{"formula": "gas-phase dissociative ionization e⁻ + SeH(iPr) → SeH⁺ + iPr + 2 e⁻", "xc": "PBE0-D3(BJ)//ωB97X-D3(BJ)", "remark": "not checked against measurements", "thermodynamic threshold (T = 0 K) [eV]": 12.28}
{"formula": "TiSi2", "sg": "Fddd", "case": "free-standing 1.85 nm thick (010) film, with a the shortest axis and c the longest, 27 atomic layers, both faces Si-terminated and cut 0.72 Å above the next Ti layer, 300 K, current along [100], by projection on atomic spheres", "xc": "r2SCAN meta-GGA", "ballistic conductance projected onto layer 1 from the top (Si), normalised to the total [%]": 1.7, "ballistic conductance projected onto layer 2 from the top (Ti), normalised to the total [%]": 12.1, "ballistic conductance projected onto layer 3 from the top (Si), normalised to the total [%]": 1.1, "ballistic conductance projected onto layer 4 from the top (Si), normalised to the total [%]": 0.9, "ballistic conductance projected onto layer 5 from the top (Ti), normalised to the total [%]": 8.1, "ballistic conductance projected onto layer 6 from the top (Si), normalised to the total [%]": 0.9}
{"formula": "reaction CoCp2* → Co(Cp)* + (Cp)* on Al/Co-terminated CoAl(110)", "xc": "r2SCAN+rVV10//rev-vdW-DF2", "remark": "this method puts whole depositions too far uphill; the program warned about an electronic state; the energy of spin polarization is rev-vdW-DF2's; the slab's lower magnetic state isn't used", "surface reaction energy ΔE, each adsorbate in its own cell [eV]": -1.45}
{"formula": "H/GaN(0001), with the reaction site excluded from the H coverage", "case": "reaction SiH2(g) + NH2* → NH(SiH3)* (insertion in a surface bond) at a surface Ga atom, H on three top atoms in four, a neighbouring Ga bears H, 1.05 nm² cell", "xc": "r2SCAN+rVV10", "remark": "a structure isn't fully relaxed; the surface rearranged as it relaxed", "ZPE correction to the transition state energy, referenced to the separated reactants [eV]": -0.04, "zero-point energy correction to the adsorption energy before reaction [eV]": 0.20, "ZPE(product) − ZPE(separated reactants) [eV]": 0.07}
{"formula": "HCN adsorbed on N-terminated ε-TaN(10-11)", "xc": "rev-vdW-DF2", "remark": "this method missed its lab check on binding energies", "ΔG of adsorption at 200 °C and a pressure of 10 Pa, harmonic adsorbate model [eV]": -2.02, "ΔG of adsorption at 300 °C and a pressure of 10 Pa, harmonic adsorbate model [eV]": -1.76, "ΔG of adsorption at 400 °C and a pressure of 10 Pa, harmonic adsorbate model [eV]": -1.50}
{"formula": "gaseous PS", "case": "name: phosphorus monosulfide", "xc": "binary-encounter-Bethe (BEB) theory on Hartree-Fock orbitals with an ωB97M-V threshold", "remark": "not checked against measurements", "peak value of the total electron ionisation cross-section Q_ion [Å²]": 7.27, "incident electron energy at maximum ionization cross section [eV]": 58}
{"formula": "OH-terminated amorphous Al2O3 (7.2 OH nm⁻²)", "case": "B atom (in B2H6; bonded to 3 H, and to O of the surface) of reacted B2H6 (rearranged), coverage 0.90 per nm²", "xc": "HSE06 ΔSCF on r2SCAN+rVV10 geometries", "remark": "not checked against measurements; one small patch, and a learned potential made the glass; the surface is metastable, as it has a lower form; other products may be lower", "B 1s BE shift (reference: B attached to B and 4 H in B2H6 vapor) [eV]": -1.26}
{"formula": "amorphous Ta2O5 surface with an OH density of 4.7 nm⁻²", "case": "MoO2Cl2 adsorbed on a full inhibitor layer of (dimethylamino)trimethylsilane (bound by SiMe3(NMe2) + H* → SiC3H9* + C2H7N; 3.9 per nm²), 1.27 nm² cell", "xc": "transition-state theory on optB88-vdW//r2SCAN+rVV10", "remark": "not checked against measurements; one patch of a glass that a learned potential made; the slab has a lower form; with estimated vibrations", "250 °C rate constant for desorption as the intact molecule, as log10(k/s⁻¹)": 12.7}
{"formula": "atomic Cl adsorbed on α-cristobalite SiO2(101) with 4.9 single silanols per nm²", "case": "coverage 0.61 per nm²", "xc": "RPBE-D3//r2SCAN+rVV10", "remark": "the same calculation in r2SCAN+rVV10 missed its lab check", "adsorbate binding energy E_b (more negative = stronger binding) [eV]": -0.42, "adsorption energy relative to ½ Cl2 [eV]": 0.88}
{"formula": "gas-phase dissociative electron attachment e⁻ + AlCl2(NEt2) → AlCl(NEt2)⁻ + Cl", "xc": "B2GP-PLYP-D3(BJ)//ωB97X-D3(BJ)", "remark": "not checked against measurements", "thermodynamic threshold (T = 0 K) [eV]": 3.39}
{"formula": "the aqueous equilibrium [Co(HSO4)(H2O)5]⁺ ⇌ [Co(SO4)(H2O)5] + H⁺", "case": "ligand, in any protonation state: sulfate", "xc": "r2SCAN-D4/SMD//B3LYP-D4 with no outer waters and a literature proton hydration energy", "remark": "the same calculation in ωB97M-V/SMD missed its lab check; the method's mean absolute error on like measurements is 4.0 log units", "−log K_a at 25 °C": -2.5}
{"formula": "gas-phase reaction Hf(vinyl)(NMe2)3 → Hf(NMe2)3 + vinyl", "xc": "a collision-limit estimate on PBE0-D3(BJ)", "remark": "not checked against measurements", "log10 of the upper-bound first-order rate constant (s⁻¹) in the high-pressure limit at 200 °C": -20.8, "log10 of the upper-bound first-order rate constant (s⁻¹) in the high-pressure limit at 300 °C": -13.9, "log10 of the upper-bound first-order rate constant (s⁻¹) in the high-pressure limit at 400 °C": -9.0}